Computed values

Crystal & Space group & Case & Theory & Work function Φ [eV] \\
\hline
cubic MoV$_{3}$ & Fm$\bar{3}$m & (1 1 0) surface, d$_{slab}$ = 8.5 Å & r²SCAN & 4.73 \\
tetragonal Pd$_{7}$Nb & I4/mmm & (1 0 0) surface, d$_{slab}$ = 5.9 Å & r²SCAN & 4.72 \\